According to ωB97M-V/SMD//B3LYP-D4, the aqueous cleavage of the In-O bond of [In(OH)3-OSi(OH)3]⁻ (a cluster model of a silicate of In) by water (3 further explicit waters, in pure water, hydrolysis) (remark: this method missed its lab check; the metal has fewer neighbors than in many solids, so may react far more easily than its film; the metal may hold too few waters; ωB97M-V's barriers on metals are below measured ones; forms with a further bridge, which can be much lower, were left out) has a Gibbs energy barrier at 25 °C (largest rise from the reactants or any minimum reached first) of 23.3 kJ/mol and a log10 of the Eyring rate per bond in s⁻¹ (25 °C, in pure water) of 8.7.
At the DLPNO-CCSD(T)/CBS//B3LYP-D4 plus ωB97M-V/SMD solvation level, Si-N bond breaking by H2O (aqueous, Si3N4 cluster model Si(OH)3-N(SiH3)2) (associative pathway in pure water, 3 extra explicit H2O) (remark: this method missed its lab check; ωB97M-V's Si-N barriers are far below those from measured etch rates) shows a Gibbs energy barrier at 25 °C (largest rise from the reactants or any minimum reached first) of 115.0 kJ/mol and a log10 of the Eyring rate per bond in s⁻¹ (25 °C, in pure water) of -7.4.